Computed values

Task: estimate the RPBE ΔSCF on r²SCAN+rVV10 geometries result for a surface W atom (bonded to 10 W, and to Hf of the adsorbate; level with the adsorbate-free surface's top heavy atom) beside the adsorbed product of the step HfCl4 → HfCl3* + Cl* on clean (110) surface of tungsten (0.88 nm⁻² coverage) (remark: its lab check passed, but had no case like this; the product may have lower forms).
Answer: core-level W 4f7/2 binding energy (from the Fermi level, calibrated to one measured line) 30.90 eV and core-level W 4f7/2 binding-energy shift (relative to the substrate's own line) -0.49 eV